Relaxed structures from a DFT study of an extra O atom in amorphous WN

They can include metastable forms, forms that only their symmetry keeps from distorting, and reference structures, such as a clean host or a free molecule. Many lattices were held, and may come from another functional. Learned potentials proposed many of the starting structures, and made any amorphous part.

A cell of the glass with one added O atom (56 N, 1 O and 56 W atoms), relaxed in r2SCAN:
113
Lattice="10.7631 -0.1921 -0.2054 -0.1986 11.3074 0.1342 -0.212 0.1463 10.7137" pbc="T T T"
W 7.742 11.139 0.051
W 0.34 10.493 0.193
W 2.918 -0.024 0.363
W 8.753 8.065 0.426
N 9.803 0.219 0.621
W 6.345 7.065 0.596
N 2.525 6.164 0.705
N 6.864 9.237 0.657
N 7.737 1.724 0.86
W 3.077 2.634 0.948
W 5.164 4.336 0.869
O 8.856 4.162 1.143
W 0.722 6.974 1.223
W 0.456 1.79 1.292
N 10.575 8.752 1.355
W 6.003 0.851 1.606
N 1.622 3.823 1.584
W 3.534 7.687 1.651
N 3.456 9.745 1.718
N 6.633 5.437 1.829
N 3.975 0.996 1.909
W 10.625 4.435 2.005
W 7.269 3.368 2.103
N 1.198 11.223 2.07
W 8.616 0.716 2.522
N 10.011 6.329 2.497
W 2.911 5.084 2.582
W 7.01 9.787 2.552
N 10.296 2.404 2.718
W 1.609 9.221 2.663
W 5.262 6.337 3.118
W 4.536 2.545 3.31
W 7.871 6.56 3.271
W 9.752 8.338 3.317
W 2.459 0.804 3.422
N 8.869 10.145 3.421
N 4.476 8.078 3.505
W 4.41 10.111 3.479
N 8.163 4.551 3.642
N 7.7 2.114 3.729
W 1.488 3.127 3.723
N 4.607 4.509 3.671
N 0.871 7.936 4.212
W 9.438 3.185 4.354
W 0.496 5.866 4.356
W 6.407 0.655 4.49
N 4.354 0.79 4.516
N 2.739 9.523 4.463
N 6.178 9.925 4.503
W 2.832 7.414 4.616
W 6.5 3.913 4.682
N 1.154 0.067 4.8
N 6.474 6.149 4.775
N 8.929 7.211 4.923
W 7.929 9.001 5.024
W 9.712 10.992 5.084
W 3.251 4.631 5.186
N 10.149 1.649 5.545
N 10.208 4.692 5.582
W 1.038 9.44 5.582
N 1.753 3.436 5.804
N 7.873 3.421 6.033
N 2.025 6.062 5.984
W 1.464 1.542 6.137
W 4.523 2.217 6.125
N 5.038 4.241 6.127
N 7.796 0.352 6.157
N 4.351 7.585 6.197
W 5.657 6.084 6.614
W 9.558 6.381 6.637
N -0.009 8.273 6.973
N 7.768 8.921 6.998
N 3.044 1.029 7.104
W 6.954 1.934 7.061
W 0.987 4.855 7.131
N 2.294 9.692 7.075
W 9.52 0.939 7.307
N 7.643 6.041 7.426
W 3.774 8.69 7.548
W 8.824 3.905 7.686
W 9.749 9.544 7.849
N 5.043 10.21 7.766
N 10.311 2.737 7.897
N 5.299 2.548 8.133
W 7.056 10.5 8.074
N 4.503 5.448 8.331
W 4.532 0.652 8.472
N 2.429 7.465 8.55
W 1.524 10.897 8.526
N 2.013 3.825 8.563
W 7.369 7.787 8.62
N 7.96 0.944 8.725
N -0.245 5.352 8.749
W 0.403 7.343 8.754
N -0.149 0.219 8.981
W 6.375 5.388 9.076
W 0.989 2.162 9.28
W 3.99 3.742 9.328
N 7.774 3.856 9.391
N 0.525 9.283 9.417
N 8.361 9.466 9.431
N 3.219 10.429 9.586
W 3.609 6.567 9.674
N 3.097 1.825 9.826
W 5.183 9.744 9.844
W 6.377 2.563 9.997
W 1.352 4.814 10.233
W 9.308 5.067 10.175
N 10.036 7.082 10.246
N 5.648 0.51 10.288
N 7.774 6.477 10.3
N -0.216 3.293 10.564
N 4.374 8.105 10.714

A cell of the glass after its guest was taken out (56 N and 56 W atoms), relaxed in r2SCAN:
112
Lattice="10.7631 -0.1921 -0.2054 -0.1986 11.3074 0.1342 -0.212 0.1463 10.7137" pbc="T T T"
W 7.718 11.118 0.044
N 10.144 3.255 0.139
W 0.367 10.491 0.222
W 2.973 -0.019 0.384
W 8.759 8.095 0.432
N 9.777 0.224 0.583
W 6.332 7.106 0.611
N 6.824 9.232 0.66
W 5.14 4.318 0.823
N 2.493 6.193 0.77
N 7.682 1.731 0.872
W 2.936 2.683 0.922
W 0.276 1.909 1.075
W 0.669 6.952 1.285
N 10.575 8.749 1.387
W 5.979 0.804 1.58
N 1.484 3.915 1.591
W 3.514 7.709 1.687
N 3.506 9.784 1.735
N 3.944 1.103 1.842
N 6.668 5.433 1.768
W 7.27 3.429 2.035
W 10.269 4.39 2.011
N 1.204 11.23 2.029
W 8.595 0.768 2.54
W 2.898 5.06 2.563
N 10.054 6.352 2.588
W 7.031 9.775 2.556
N 10.185 2.387 2.739
W 1.634 9.226 2.685
W 5.29 6.299 3.087
W 4.547 2.534 3.25
W 7.934 6.563 3.255
W 2.42 0.837 3.357
N 8.419 4.496 3.378
W 9.773 8.379 3.357
N 8.873 10.19 3.426
N 4.52 8.041 3.51
W 4.442 10.07 3.53
W 1.434 3.112 3.631
N 4.623 4.479 3.614
N 7.704 2.17 3.749
N 0.886 7.927 4.237
W 0.589 5.855 4.39
W 6.404 0.661 4.451
N 4.347 0.794 4.471
W 9.498 3.119 4.499
N 2.756 9.516 4.468
N 6.216 9.926 4.508
W 6.579 3.873 4.63
W 2.867 7.408 4.62
N 6.559 6.026 4.697
N 1.214 0.087 4.828
N 8.922 7.244 4.944
W 3.254 4.606 5.123
W 7.963 9.039 5.064
W 9.738 10.994 5.091
N 10.234 4.686 5.645
W 1.053 9.45 5.579
N 10.188 1.648 5.665
N 1.756 3.447 5.745
N 7.919 3.402 6.024
N 5.088 4.217 6.049
N 2.082 6.068 5.986
N 7.827 0.308 6.14
W 1.507 1.562 6.143
W 4.579 2.211 6.082
N 4.422 7.559 6.171
W 5.682 6.024 6.577
W 9.6 6.375 6.652
N 0.032 8.27 6.979
N 7.816 8.886 7.022
N 2.368 9.747 7.014
N 3.092 1.041 7.068
W 6.981 1.899 7.061
W 1.051 4.898 7.144
W 9.516 0.892 7.37
N 7.663 6.042 7.42
W 3.799 8.697 7.489
W 8.853 3.839 7.726
N 5.067 10.21 7.763
W 9.79 9.516 7.862
N 5.32 2.565 8.113
W 7.07 10.469 8.068
N 10.205 2.599 8.23
N 4.453 5.446 8.278
W 4.553 0.659 8.444
N 2.476 7.503 8.464
W 1.563 10.866 8.511
N 1.961 3.767 8.56
W 7.399 7.775 8.637
N 7.952 0.907 8.73
N -0.263 5.316 8.795
W 0.433 7.329 8.763
N -0.123 0.149 8.989
W 6.316 5.455 9.045
W 1.048 1.993 9.269
W 3.968 3.728 9.302
N 7.711 3.943 9.377
N 0.567 9.268 9.434
N 8.377 9.465 9.448
N 3.232 10.431 9.574
W 3.517 6.541 9.659
N 3.107 1.819 9.831
W 5.162 9.71 9.826
W 6.366 2.593 9.974
W 1.405 4.885 10.187
W 9.257 5.097 10.219
N 5.649 0.515 10.258
N 10.049 7.113 10.269
N 7.735 6.505 10.37
N 4.326 8.081 10.71

A cell of the glass after its guest was taken out (56 N and 56 W atoms), relaxed in r2SCAN:
112
Lattice="10.7631 -0.1921 -0.2054 -0.1986 11.3074 0.1342 -0.212 0.1463 10.7137" pbc="T T T"
N 4.588 7.979 0.033
W 7.744 11.164 0.061
W 0.341 10.507 0.202
W 2.933 -0.026 0.362
W 8.777 8.051 0.4
N 9.78 0.237 0.635
W 6.364 7.1 0.605
N 6.884 9.252 0.645
N 2.45 6.18 0.682
W 5.146 4.366 0.848
N 7.669 1.73 0.892
W 3 2.681 0.916
W 0.449 1.805 1.31
W 0.677 6.971 1.287
W 5.981 0.778 1.583
N 1.479 3.82 1.615
N -0.168 8.955 1.566
W 3.516 7.676 1.661
N 3.941 1.076 1.829
N 6.677 5.449 1.779
N 3.454 9.754 1.751
W 7.314 3.448 2.005
W 10.308 4.45 2.022
N 1.184 11.247 2.052
W 2.869 5.06 2.535
W 8.616 0.758 2.578
N 10.128 2.45 2.646
N 10.046 6.388 2.585
W 6.999 9.748 2.554
W 1.631 9.264 2.735
W 5.287 6.302 3.105
W 4.561 2.519 3.238
W 7.93 6.586 3.26
W 9.783 8.379 3.343
W 2.42 0.863 3.38
N 8.416 4.524 3.372
N 8.831 10.158 3.407
N 4.507 8.037 3.499
W 4.425 10.074 3.544
N 4.614 4.473 3.581
N 7.701 2.179 3.725
W 1.387 3.156 3.667
N 0.9 7.944 4.252
W 0.566 5.89 4.427
W 6.395 0.656 4.452
N 4.322 0.781 4.458
W 9.468 3.14 4.469
N 2.792 9.498 4.538
N 6.201 9.926 4.527
W 6.574 3.865 4.608
W 2.873 7.406 4.646
N 6.557 6.032 4.708
N 1.235 0.075 4.848
N 8.934 7.246 4.934
W 9.731 11.003 5.024
W 3.252 4.616 5.109
W 7.952 9.027 5.053
N 10.158 1.622 5.595
N 10.195 4.7 5.609
W 1.079 9.454 5.616
N 1.757 3.455 5.772
N 7.937 3.379 5.988
N 5.08 4.211 6.021
N 2.069 6.068 6.006
W 4.539 2.194 6.051
N 7.765 0.352 6.167
W 1.483 1.566 6.154
N 4.418 7.543 6.213
W 5.702 6.008 6.596
W 9.623 6.397 6.648
N 0.009 8.295 6.992
N 7.794 8.906 7.016
N 3.058 1.02 7.076
W 6.935 1.951 7.089
W 0.999 4.884 7.132
N 2.328 9.666 7.125
W 9.496 0.907 7.32
N 7.686 6.007 7.43
W 3.805 8.631 7.575
W 8.735 3.905 7.703
N 5.039 10.199 7.777
N 10.21 2.739 7.927
W 9.768 9.55 7.866
N 5.245 2.552 8.111
W 7.059 10.489 8.079
N 4.521 5.426 8.301
W 4.526 0.65 8.448
N 1.965 3.819 8.545
N 10.419 5.19 8.534
W 1.538 10.892 8.542
N 2.438 7.438 8.596
W 7.404 7.774 8.637
N 7.948 0.939 8.727
W 0.418 7.332 8.771
N -0.144 0.222 8.994
W 6.397 5.386 9.055
W 0.92 2.176 9.267
W 3.955 3.748 9.317
N 0.525 9.279 9.447
N 8.379 9.475 9.441
N 7.811 3.858 9.487
N 3.226 10.431 9.602
W 3.675 6.561 9.693
N 3.052 1.831 9.807
W 5.183 9.748 9.851
W 6.356 2.583 9.97
W 1.272 4.841 10.191
N 5.654 0.528 10.255
N 10.046 7.041 10.275
W 9.308 4.974 10.367
N 7.771 6.457 10.358
N -0.264 3.308 10.56

A cell of the glass with one added O atom (56 N, 1 O and 56 W atoms), relaxed in r2SCAN:
113
Lattice="10.777 0.154 -0.0332 0.161 11.4438 -0.1716 -0.0337 -0.1687 10.7485" pbc="T T T"
W 5.641 0.522 0.073
W 6.165 4.554 0.245
N 8.051 1.049 0.448
N 3.078 2.957 0.394
W 2.257 11.017 0.364
N 0.745 1.08 0.465
N 5.797 2.496 0.538
W 0.577 5.984 0.546
N 9.772 7.556 0.578
W 4.71 7.097 0.828
W 7.895 10.548 0.944
N 9.4 3.019 1.08
N 2.171 9.206 1.398
N 9.972 10.296 1.443
W 9.753 0.882 1.524
N 1.011 4.226 1.549
W 8.067 6.748 1.466
N 5.87 10.851 1.64
W 1.588 2.348 1.819
W 4.432 3.389 1.789
N 7.441 8.648 1.774
W 7.401 2.381 1.854
N 6.126 5.922 1.884
W 0.28 8.391 1.944
N 3.643 5.455 2.15
N 9.319 5.424 2.213
O 2.338 0.281 2.348
W 2.797 7.465 2.419
W 5.512 8.98 2.412
N 0.918 6.551 2.557
W 10.33 3.766 2.847
N 5.51 2.235 3.119
N 0.109 1.594 3.157
N 2.795 2.865 3.216
W 7.479 5.096 3.22
W 2.29 10.067 3.333
W 1.936 4.821 3.369
W 6.585 0.392 3.467
N 8.268 3.242 3.547
W 9.339 10.458 3.476
W 4.843 6.097 3.671
N 0.512 9.449 3.745
N 4.367 10.122 3.696
W 8.001 8.037 3.914
W 10.176 6.18 3.97
N 5.951 7.836 4.203
N 7.514 10.018 4.165
W 9.177 1.487 4.304
W 4.116 3.446 4.556
N 5.858 4.551 4.642
N 8.211 6.095 4.687
W 3.965 8.36 4.675
W 1.397 2.08 4.807
W 6.74 2.657 4.905
N 2.119 11.362 4.894
N 1.136 5.771 5.009
W 10.432 8.62 5.242
W 4.06 0.074 5.338
N 5.865 0.946 5.376
N 3.277 1.943 5.683
W 7.619 11.273 5.776
N 10.489 1.631 5.879
W 0.205 4.14 5.867
N 4.594 6.506 5.874
N 2.497 7.943 5.992
W 2.687 5.864 6.244
W 10.177 11.083 6.191
W 6.288 7.768 6.331
W 2.304 9.901 6.334
W 8.995 6.232 6.515
N 9.269 4.204 6.72
W 5.313 4.587 6.717
N 6.785 3.123 6.82
N 6.79 9.7 6.784
W 8.754 2.227 6.934
N 6.889 5.937 6.964
N 10.389 7.595 7.004
W 2.496 2.875 7.295
W 5.02 10.555 7.295
N 1.513 4.558 7.413
W 8.626 8.918 7.419
N 1.05 10.926 7.433
W 3.923 7.725 7.701
N 7.413 0.94 7.771
N 3.489 9.713 7.95
N 4.359 3.138 8.056
N 4.102 5.651 8.132
W 0.413 9.017 8.077
W 6.227 2.414 8.521
W 0.718 6.108 8.459
N 1.941 7.676 8.518
N 7.253 7.869 8.532
N 1.71 1.65 8.552
N 5.049 0.696 8.742
W 5.999 6.244 8.779
N 9.739 1.958 8.917
W 0.3 0.249 9.281
W 8.387 0.155 9.372
W 8.92 6.951 9.361
W 3.449 1.76 9.463
N 7.425 3.543 9.638
W 3.807 4.334 9.701
N 4.819 7.76 9.683
N 10.139 5.114 9.752
N 6.892 10.38 9.82
N 1.037 9.785 9.899
W 9.234 3.408 10.027
N 2.117 5.548 10.037
W 9.879 9.22 10.253
N 7.249 6.206 10.383
W 6.705 8.405 10.426
W 2.033 7.693 10.506
N 3.683 -0.043 10.72

A cell of the glass after its guest was taken out (56 N and 56 W atoms), relaxed in r2SCAN:
112
Lattice="10.777 0.154 -0.0332 0.161 11.4438 -0.1716 -0.0337 -0.1687 10.7485" pbc="T T T"
W 5.643 0.548 0.124
N 3.706 0.224 0.191
W 6.165 4.562 0.234
N 3.048 3.02 0.372
N 0.766 1.024 0.499
N 8.051 1.039 0.458
N 5.797 2.523 0.542
W 2.266 10.96 0.48
W 0.569 5.999 0.55
N 9.777 7.563 0.573
W 4.716 7.102 0.795
W 7.889 10.537 0.947
N 9.415 3.009 1.081
W 8.07 6.75 1.448
N 2.223 9.126 1.381
N 9.929 10.286 1.449
W 9.761 0.873 1.545
N 1.007 4.241 1.557
N 5.896 10.855 1.674
W 1.561 2.364 1.753
W 4.419 3.405 1.786
N 7.431 8.638 1.768
W 7.414 2.393 1.852
N 6.121 5.924 1.875
W 0.292 8.4 1.939
N 3.622 5.434 2.136
N 9.329 5.43 2.21
W 2.812 7.441 2.423
W 5.499 8.983 2.401
N 0.917 6.56 2.568
W 10.324 3.76 2.86
N 5.511 2.26 3.128
N 0.15 1.571 3.164
N 2.789 2.745 3.184
W 7.485 5.095 3.201
W 2.282 10.131 3.246
W 1.958 4.771 3.36
W 6.605 0.404 3.473
W 9.353 10.459 3.487
N 8.273 3.243 3.55
W 4.871 6.046 3.634
N 4.309 10.131 3.649
N 0.53 9.446 3.718
W 8.003 8.042 3.903
W 10.198 6.161 3.973
N 5.934 7.834 4.179
N 7.52 10.023 4.169
W 9.2 1.512 4.322
W 4.122 3.411 4.524
W 3.939 8.344 4.614
N 5.861 4.547 4.654
N 8.227 6.104 4.67
W 1.417 2.079 4.806
N 2.139 11.363 4.835
W 6.757 2.664 4.919
N 1.155 5.728 5
W 10.463 8.633 5.238
W 4.081 0.08 5.324
N 5.874 0.963 5.381
N 3.278 1.94 5.704
W 7.623 11.273 5.779
N 10.504 1.641 5.903
W 0.188 4.124 5.883
N 4.566 6.54 5.861
N 2.441 7.965 5.942
W 2.673 5.879 6.248
W 10.181 11.083 6.198
W 6.277 7.774 6.294
W 2.318 9.908 6.335
W 8.995 6.252 6.508
N 9.255 4.21 6.727
W 5.304 4.598 6.709
N 6.77 3.127 6.83
N 6.791 9.699 6.788
W 8.748 2.232 6.939
N 6.876 5.951 6.938
N 10.394 7.609 7.002
W 2.481 2.855 7.312
W 5.026 10.559 7.3
N 1.514 4.547 7.416
W 8.629 8.918 7.423
N 1.055 10.942 7.435
W 3.922 7.742 7.697
N 7.407 0.939 7.783
N 3.484 9.722 7.951
N 4.344 3.142 8.055
N 4.093 5.665 8.121
W 0.423 9.03 8.084
W 0.707 6.104 8.442
W 6.209 2.411 8.529
N 1.934 7.671 8.495
N 7.26 7.876 8.53
N 1.712 1.642 8.601
N 5.032 0.686 8.793
W 5.997 6.254 8.759
N 9.731 1.939 8.934
W 0.294 0.217 9.304
W 8.389 0.148 9.381
W 8.918 6.946 9.361
W 3.449 1.771 9.496
N 7.419 3.54 9.626
W 3.796 4.34 9.697
N 4.815 7.776 9.66
N 10.131 5.109 9.755
N 6.866 10.39 9.845
N 1.058 9.779 9.925
W 9.228 3.402 10.029
N 2.102 5.551 10.029
W 9.879 9.224 10.252
N 7.243 6.199 10.37
W 6.704 8.403 10.416
W 2.063 7.678 10.485

A cell of the glass with one added O atom (56 N, 1 O and 56 W atoms), relaxed in r2SCAN:
113
Lattice="10.855 -0.295 0.011 -0.2928 10.752 -0.0325 0.0084 -0.0346 11.2535" pbc="T T T"
W 1.782 2.853 0.108
W 8.28 7.676 0.086
N 1.229 10.267 0.317
N 6.899 9.121 0.394
W 4.771 3.639 0.453
N 6.174 2.067 0.857
W 5.435 7.993 0.972
W 10.269 9.182 1.038
N 0.299 1.999 1.126
N 0.674 7.343 1.073
N 3.421 2.009 1.157
N 8.687 3.016 1.313
W 1.021 5.332 1.29
W 6.382 5.638 1.342
W 6.437 0.057 1.404
N 3.488 7.481 1.365
N 8.35 5.868 1.467
W 9.297 1.056 1.845
N 8.605 8.387 2.102
N 5.161 4.309 2.351
W 9.876 6.881 2.401
W 1.916 7.967 2.497
W 9.456 4.283 2.584
W 3.55 5.763 2.6
W 7.168 2.496 2.749
N 2.159 4.437 2.793
N 6.104 7.65 2.77
W 3.871 0.804 2.936
W 0.9 2.901 2.889
N 0.191 9.098 2.912
N 3.081 9.62 2.932
N 5.993 0.795 3.247
N 1.837 1.131 3.204
W 5.166 9.484 3.512
W 0.106 0.203 3.809
N 7.902 4.167 3.901
W 7.564 8.193 3.921
W 0.962 5.798 4.018
N 10.624 3.674 4.126
W 7.971 0.432 4.192
O 4.646 5.71 4.301
N 4.027 2.422 4.418
W 5.324 3.784 4.368
N 9.05 9.498 4.421
N 1.667 7.821 4.53
W 10.514 7.985 4.827
W 2.867 9.511 4.957
W 8.719 5.778 5.136
N 4.423 8.226 5.145
N 6.526 9.645 5.056
W 2.327 1.314 5.201
W 3.239 6.672 5.316
N 7.241 6.966 5.492
W 10.279 2.229 5.565
W 7.616 2.814 5.557
N 2.006 5.038 5.587
N 0.57 0.82 5.818
N 10.643 6.108 5.786
W 3.184 3.517 6.008
N 6.286 4.324 6.097
N 8.611 1.084 6.209
W 9.577 10.202 6.212
N 9.165 4.064 6.307
N 3.495 0.07 6.471
W 5.049 9.705 6.479
N 6.107 1.87 6.628
W 0.456 4.556 6.717
N 0.186 9.174 6.852
N 4.176 5.677 6.986
W 6.181 6.141 6.972
N 2.399 7.691 7.027
N -0.016 2.668 7.586
W 7.205 0.431 7.695
W 4.5 1.475 7.724
N 5.469 8.21 7.725
N 8.388 9.659 7.731
N 2.135 3.888 7.837
W 0.483 7.294 7.787
N 9.297 7.303 7.921
W 2.019 9.666 7.868
W 6.566 3.399 8.027
W 8.536 5.383 8.155
N 10.655 5.045 8.476
W 3.695 6.981 8.529
W 7.524 7.889 8.511
W 1.759 1.934 8.563
W 4.013 4.206 8.595
N 0.691 0.162 8.763
W 10.063 9.031 8.875
N 8.352 3.573 9.043
N 3.315 0.399 9.063
W 4.606 9.477 9.214
N 5.057 2.682 9.347
W 10.276 3.047 9.388
N 6.631 10.221 9.39
W 1.604 5.129 9.497
N 2.745 8.66 9.495
W 6.116 5.892 9.833
N 8.099 6.305 9.846
N 9.385 1.412 9.955
W 6.015 1.141 10.133
N 4.866 7.502 10.177
W 1.291 7.619 10.279
N 3.171 4.143 10.556
N 10.225 7.981 10.56
W 0.22 0.855 10.664
W 7.902 2.678 10.805
W 8.459 -0.211 10.861
N 0.329 4.335 10.925
W 3.015 0.496 11.049
N 6.588 4.278 11.032
W 3.661 6.064 11.143
N 4.618 10.496 11.189

A cell of the glass after its guest was taken out (56 N and 56 W atoms), relaxed in r2SCAN:
112
Lattice="10.855 -0.295 0.011 -0.2928 10.752 -0.0325 0.0084 -0.0346 11.2535" pbc="T T T"
W 1.759 2.838 0.084
W 8.333 7.668 0.169
N 1.187 10.265 0.291
W 4.772 3.615 0.441
N 6.902 9.049 0.427
N 6.164 2.013 0.798
N 0.678 7.289 1.027
W 5.42 7.865 0.989
N 0.254 1.991 1.106
N 3.402 1.96 1.094
W 10.248 9.235 1.053
W 0.945 5.3 1.259
W 6.394 -0.041 1.411
W 6.376 5.601 1.389
N 8.386 5.894 1.392
N 3.483 7.402 1.354
N 8.565 2.89 1.471
W 9.288 0.948 1.82
N 8.63 8.442 2.191
N 5.076 4.182 2.345
W 9.93 6.934 2.414
W 9.345 4.41 2.546
W 3.529 5.55 2.464
W 1.934 7.86 2.481
W 3.674 0.606 2.715
N 2.043 4.305 2.708
N 6.167 7.608 2.783
W 7.101 2.234 2.9
W 0.716 2.866 2.893
N 0.285 9.11 2.89
N 5.595 0.786 3.107
N 3.03 9.489 3.088
N 1.848 1.243 3.212
W 5.111 9.387 3.496
W 0.22 0.175 3.894
N 7.625 4.199 3.88
W 0.928 5.734 3.945
W 7.575 8.273 3.913
N 10.44 3.687 4.073
W 8.251 0.429 4.251
W 5.294 4.236 4.353
N 1.8 7.57 4.472
N 4.053 2.776 4.619
N 9.211 9.351 4.666
W -0.119 8.264 4.81
W 3.577 6.31 5.039
N 6.546 9.787 4.965
W 2.555 1.391 5.14
W 8.53 5.538 5.143
N 4.494 8.074 5.111
W 2.805 9.224 5.266
N 7.335 6.992 5.458
W 10.314 2.3 5.588
W 7.654 2.819 5.575
N 1.999 5.192 5.619
N 10.535 6.106 5.659
N 0.752 0.939 5.784
W 3.293 3.781 6.105
N 6.387 4.344 6.142
N 8.666 1.171 6.3
W 9.694 10.4 6.276
N 3.593 0.15 6.425
N 9.161 4.101 6.434
W 5.104 9.692 6.379
N 6.156 1.856 6.658
W 0.508 4.647 6.75
N 0.162 9.217 6.859
N 4.171 5.652 7.001
W 6.169 6.164 6.965
N 2.391 7.9 6.997
N 0.055 2.735 7.603
W 4.505 1.503 7.706
W 0.49 7.34 7.707
N 5.455 8.23 7.661
N 8.421 9.727 7.722
W 7.225 0.441 7.756
N 2.171 3.93 7.911
N 9.279 7.336 7.888
W 2.004 9.777 7.855
W 6.601 3.409 8.06
W 8.514 5.413 8.219
N 10.641 5.125 8.491
W 3.648 7.03 8.478
W 7.512 7.94 8.467
W 1.782 1.982 8.597
W 4.087 4.221 8.642
N 0.661 0.237 8.717
W 10.058 9.058 8.855
N 3.354 0.424 9.048
N 8.343 3.62 9.16
W 4.584 9.477 9.18
N 5.084 2.667 9.395
W 10.252 3.094 9.362
N 6.585 10.101 9.392
W 1.579 5.162 9.483
N 2.728 8.704 9.501
W 6.086 5.875 9.826
N 8.052 6.408 9.858
N 9.357 1.474 10.005
W 6.019 1.098 10.129
N 4.851 7.504 10.135
W 1.266 7.677 10.264
N 3.165 4.095 10.517
W 0.193 0.869 10.618
N 10.213 8.009 10.553
W 8.115 10.481 10.785
W 7.879 2.621 10.905
N 0.308 4.319 10.874
W 2.987 0.472 11.027
N 6.602 4.284 11.059
W 3.629 6.043 11.06
N 4.609 10.473 11.179

A cell of the glass with one added O atom (56 N, 1 O and 56 W atoms), relaxed in r2SCAN:
113
Lattice="10.855 -0.295 0.011 -0.2928 10.752 -0.0325 0.0084 -0.0346 11.2535" pbc="T T T"
W 1.786 2.891 0.108
W 8.286 7.695 0.094
N 1.23 10.291 0.333
N 6.9 9.141 0.398
W 4.745 3.676 0.463
N 6.162 2.089 0.846
W 5.446 7.998 0.972
W 10.285 9.185 1.032
N 0.294 2.01 1.137
N 0.666 7.364 1.079
N 3.409 2.057 1.18
N 8.673 3.012 1.342
W 1.05 5.348 1.3
W 6.401 5.642 1.329
W 6.444 0.092 1.418
N 3.518 7.475 1.395
N 8.371 5.879 1.463
W 9.276 1.062 1.857
N 8.618 8.405 2.108
N 5.268 4.24 2.354
W 9.878 6.894 2.415
W 1.94 7.948 2.51
W 9.475 4.294 2.587
W 3.614 5.696 2.582
W 7.117 2.563 2.743
N 2.156 4.442 2.808
N 6.113 7.722 2.785
W 3.84 0.823 2.935
W 0.913 2.893 2.877
N 0.225 9.117 2.906
N 3.127 9.595 3.007
N 5.983 0.859 3.246
N 1.817 1.104 3.176
W 5.179 9.561 3.502
W 0.12 0.19 3.831
N 7.959 4.199 3.913
W 7.57 8.213 3.924
W 0.979 5.816 4.019
N 10.645 3.679 4.119
W 7.986 0.464 4.191
N 4.627 5.728 4.321
N 3.975 2.44 4.408
W 5.263 3.845 4.417
N 1.717 7.782 4.528
N 9.059 9.499 4.464
W 10.555 7.977 4.803
W 8.712 5.81 5.14
O 4.452 8.198 5.075
W 2.87 9.507 5.053
N 6.508 9.687 5.064
W 2.309 1.311 5.178
W 3.252 6.552 5.336
W 7.634 2.849 5.548
N 7.249 7.007 5.514
W 10.284 2.26 5.569
N 1.975 5.056 5.622
N 0.555 0.842 5.828
N 10.653 6.132 5.786
W 3.15 3.515 6.02
N 6.282 4.346 6.111
N 8.596 1.136 6.229
W 9.534 10.277 6.221
N 9.168 4.091 6.32
N 3.48 0.112 6.505
W 5.042 9.72 6.471
N 6.101 1.917 6.624
W 0.43 4.599 6.761
N 0.155 9.223 6.859
N 4.16 5.691 7.028
W 6.171 6.168 6.976
N 2.452 7.84 7.003
N -0.038 2.691 7.596
W 7.164 0.453 7.69
W 4.497 1.51 7.727
N 5.452 8.237 7.709
N 8.363 9.676 7.725
W 0.495 7.358 7.752
N 2.117 3.899 7.854
N 9.303 7.322 7.915
W 2.001 9.732 7.907
W 6.567 3.428 8.021
W 8.54 5.404 8.157
N 10.64 5.092 8.507
W 3.687 7.028 8.533
W 7.524 7.904 8.498
W 1.743 1.959 8.572
W 4.001 4.222 8.594
N 0.677 0.188 8.802
W 10.048 9.062 8.877
N 3.316 0.444 9.089
N 8.344 3.594 9.052
W 4.595 9.507 9.229
N 5.059 2.71 9.353
W 10.269 3.07 9.405
N 6.615 10.252 9.392
W 1.589 5.175 9.501
N 2.736 8.699 9.528
W 6.11 5.93 9.827
N 8.095 6.332 9.842
N 9.37 1.434 9.957
W 6.004 1.168 10.139
N 4.855 7.535 10.178
W 1.283 7.646 10.281
N 3.161 4.165 10.523
N 10.217 7.99 10.55
W 0.199 0.887 10.702
W 7.891 2.706 10.817
W 8.449 -0.191 10.856
N 0.32 4.367 10.937
N 6.574 4.304 11.015
W 3.01 0.523 11.073
W 3.656 6.088 11.135
N 4.615 10.53 11.203
